According to PBEsol+SOC, mitrofanovite Pt3Te4 (R-3m) has a ħΩ_p of 4.3 eV, an rms Fermi velocity of 0.72 ×10⁶ m/s, a total DOS at the Fermi level (both spins) of 0.32 per eV per atom, an electron–phonon mass-enhancement parameter λ of 0.29, a transport electron-phonon coupling constant of 0.27 and a phonon energy at which the cumulative transport electron-phonon coupling reaches half its total of 12 meV.